DFT results

Bi2NiGaO6 [R3], temp. 300 K / r²SCAN+U / grain-interior phonon thermal conductivity parallel to a at 100 nm grain size: 2.9 W/m-K / intragranular κ_lat along the b axis (grain size 100 nm): 2.9 W/m-K / lattice contribution to the thermal conductivity along c within one grain of size 100 nm: 2.6 W/m-K